First-principles data

We ran HSE06@PBE on orthorhombic zinc silicon nitride (Pna21) (at 20 GPa) and found that its computed electronic band gap is 5.62 eV. We ran SCAN on orthorhombic K2NaGaAs2 (Ibam) (-1% biaxial strain in the (001) plane) and found that its computed electronic band gap is 1.38 eV. When trigonal Hf2ZrSe6 (P-31m) (at 6 GPa) is calculated with HSE06 (remark: doubtful: so small a gap may close between the k-points), the computed electronic band gap is 0.02 eV. We ran HSE06@PBE on InGa2AlO6 (Cm) and found that its computed electronic band gap is 4.08 eV. We ran HSE06@PBE on tetragonal Na2Mg2CS (P4mm) and found that its computed electronic band gap is 1.36 eV. We ran r²SCAN on trigonal ordered Ge0.75Si0.25 (P3m1) and found that its computed electronic band gap is 0.35 eV. We ran LDA on orthorhombic CoCuSn2 (Pnnm) and found that its computed electronic band gap is 0.00 eV. When an atomically thin sheet of W2MoS5Se is calculated with r2SCAN+rVV10, the computed electronic band gap is 1.80 eV. When NiCo2Se4 (Fd-3m) (on the lattice of NiCo2S4) is calculated with r²SCAN, the computed electronic band gap is 0.00 eV. When orthorhombic TiSiO4 (titanium orthosilicate) (Cmmm) is calculated with GW (G0W0 from LDA), the computed electronic band gap is 2.87 eV. We ran WC on Mn6ZnSnC2 (P4/mmm) and found that its computed electronic band gap is 0.00 eV. We ran GGA-PBEsol on tetragonal LaZn2InAs (P4/nmm) and found that its computed electronic band gap is 0.00 eV. We ran r²SCAN on rhombohedral LiBSe2 (R3m) and found that its computed electronic band gap is 0.26 eV. We ran GGA-PBE on trigonal ScLuAl2O6 (P-3m1) and found that its computed electronic band gap is 3.91 eV. When fluorite titania is calculated with HSE06, the computed electronic band gap is 2.63 eV. As measured, TiO2 (anatase, I41/amd) has a band gap of 3.2 eV (bulk value). When tetragonal WTi2 (I4/mmm) is calculated with PW91, the computed electronic band gap is 0.00 eV. When trigonal Ga2AsBi (P3m1) (+2% uniaxial strain along [1-100], other dimensions held) is calculated with GGA-PBEsol, the computed electronic band gap is 0.00 eV. We ran HSE06@PBE on trigonal Ag3HBr2 (P-3m1) and found that its computed electronic band gap is 1.55 eV. We ran GGA-PBE on orthorhombic ordered Hf0.5Ti0.5Si (Pmc21) (-3% uniaxial strain along [010]) and found that its computed electronic band gap is 0.00 eV. We ran GGA-PBEsol on MgSnO3 (Pm-3m) and found that its computed electronic band gap is 1.01 eV. As measured, MgSnO3 (phase not stated) has an optical gap of 3.38 eV (film, direct allowed, spray-deposited from 1:1 Mg:Sn solution, annealed at 500 C, Tauc plot). When tetragonal Ag2ZnGeS4 (I-4) (-0.75% biaxial strain in the (001) plane) is calculated with GLLB-SC, the computed electronic band gap is 2.05 eV. Measurements on unstrained Ag2ZnGeS4 (phase not stated) find a band gap of 2.5 eV (powder). We ran GGA-PBE on rhombohedral Zn3TeO6 (zinc orthotellurate) (R3) (-3.6% biaxial strain in the (0001) plane) and found that its computed electronic band gap is 1.33 eV. When CuCo7 (P4/mmm) (-1.5% biaxial strain in the (001) plane, other dimensions held) is calculated with GGA-PBEsol, the computed electronic band gap is 0.00 eV. We ran r²SCAN on orthorhombic In6P5As (C222) (-2.4% biaxial strain in the (001) plane) and found that its computed electronic band gap is 0.90 eV.